Simulation summary

PBE+U gives MnTcO<sub>3</sub> (R3c, rhombohedral) a mean atomic volume of 11.3 Å³ per atom.